Calculated properties

formula, case, method, remark, result
a 5-atom Rh cluster on W(110), "lowest form found, unreacted with the surface", r2SCAN+rVV10, this method missed its lab check, per-atom dissociation energy of the supported cluster into isolated adatoms 0.18 eV; dissociation energy for loss of one atom as an isolated adatom 0.28 eV; energy per atom above the bulk-metal reference -0.71 eV; cluster binding energy per atom with respect to atoms in vacuum (> 0 if bound) 6.50 eV; dissociation energy into adsorbed 3-atom and 2-atom clusters 0.54 eV
a 6-atom Ag cluster on α-cristobalite SiO2(101) with 4.9 F per nm², "lowest form found, unreacted with the surface", rev-vdW-DF2, the same calculation in r2SCAN+rVV10 missed its lab check, per-atom dissociation energy of the supported cluster into isolated adatoms 1.38 eV; energy per atom above the bulk-metal reference 1.23 eV; cluster binding energy per atom with respect to atoms in vacuum (> 0 if bound) 1.53 eV; dissociation energy into adsorbed 4-atom and 2-atom clusters 2.02 eV; dissociation energy into adsorbed 3-atom and 3-atom clusters 3.17 eV
cluster of 2 Ag atoms on the clean W termination of WC(0001), "lowest total energy among the structures sampled, no cluster-surface reaction", RPBE, the same calculation in r2SCAN+rVV10 missed its lab check, per-atom dissociation energy of the supported cluster into isolated adatoms -0.07 eV; dissociation energy for loss of one atom as an isolated adatom -0.14 eV; energy per atom above the bulk-metal reference -0.09 eV; cluster binding energy per atom with respect to atoms in vacuum (> 0 if bound) 2.11 eV
Pd_3 cluster on 1L-WSe₂, "lowest total energy among the structures sampled, no cluster-surface reaction", DFT (PBEsol), the same calculation in r2SCAN+rVV10 missed its lab check, per-atom dissociation energy of the supported cluster into isolated adatoms 0.20 eV; dissociation energy for loss of one atom as an isolated adatom 0.49 eV; energy per atom above the bulk-metal reference 1.85 eV; cluster binding energy per atom with respect to atoms in vacuum (> 0 if bound) 2.59 eV
"a 5-atom Ag cluster on bare TiN(111), ending in Ti", "lowest form found, unreacted with the surface", r2SCAN+rVV10, this method missed its lab check; the program warned about an electronic state; the slab's magnetism may be an artefact, per-atom dissociation energy of the supported cluster into isolated adatoms 0.18 eV; energy per atom above the bulk-metal reference -0.24 eV; cluster binding energy per atom with respect to atoms in vacuum (> 0 if bound) 3.41 eV; dissociation energy into adsorbed 3-atom and 2-atom clusters 0.30 eV
3-atom Mo cluster on the clean buckled-dimer Si(100)-p(2×2) surface, "lowest total energy among the structures sampled, no cluster-surface reaction", DFT (PBEsol), the same calculation in r2SCAN+rVV10 missed its lab check; may include a change of the surface itself; an atom lies within the surface; rests on an intact structure that is metastable against reacting with the surface, per-atom dissociation energy of the supported cluster into isolated adatoms 0.13 eV; dissociation energy for loss of one atom as an isolated adatom 0.58 eV; energy per atom above the bulk-metal reference 1.38 eV; cluster binding energy per atom with respect to atoms in vacuum (> 0 if bound) 5.74 eV
α-Al₂O₃(0001)-supported Sb_4 cluster (bare support), "lowest total energy among the structures sampled, no cluster-surface reaction", r2SCAN+rVV10, this method missed its lab check, per-atom dissociation energy of the supported cluster into isolated adatoms 1.42 eV; dissociation energy for loss of one atom as an isolated adatom 1.85 eV; cluster binding energy per atom with respect to atoms in vacuum (> 0 if bound) 2.52 eV; dissociation energy into adsorbed 2-atom and 2-atom clusters 1.63 eV
Ag_2 cluster on 1L-MoS₂, "lowest total energy among the structures sampled, no cluster-surface reaction", rev-vdW-DF2, the same calculation in r2SCAN+rVV10 missed its lab check, per-atom dissociation energy of the supported cluster into isolated adatoms 0.52 eV; dissociation energy for loss of one atom as an isolated adatom 1.04 eV; energy per atom above the bulk-metal reference 1.53 eV; cluster binding energy per atom with respect to atoms in vacuum (> 0 if bound) 1.23 eV